First-principles data

Q: What does r²SCAN+U give for monoclinic VMg₃LiO₅ (space group Cm)?
A: The net magnetization is 0.00 μ_B/atom.

Q: What does HSE give for LiIn(CN2)2 (space group Pbcn)?
A: The net magnetization is 0.00 μ_B/atom.

Task: estimate the r²SCAN result for monoclinic Ta₂Zr₂C₃ (space group C2/m).
Answer: incompressibility 220 GPa

Task: estimate the HSE06+D3 result for monoclinic In₁₁BiY₁₂S₃₆ (space group Pm).
Answer: heat of formation -1.46 eV per atom

Q: What does r²SCAN give for tetragonal BiIn₂P (space group I4̄2d)?
A: The computed energy gap is 0.00 eV.

Task: estimate the r²SCAN+rVV10 result for Si2(CN2)N2 (space group Aea2).
Answer: net magnetization 0.00 μ_B/atom

Task: estimate the r²SCAN+rVV10 result for the (111̄) surface plane of monoclinic tetraphosphorus tetrasulfide (P₄S₄) (space group P2₁/c).
Answer: surface energy γ 0.16 J/m^2

Task: estimate the r²SCAN result for cubic AuPd₆Fe(331) (space group Fm3̄m).
Answer: surface energy γ 1.63 J/m^2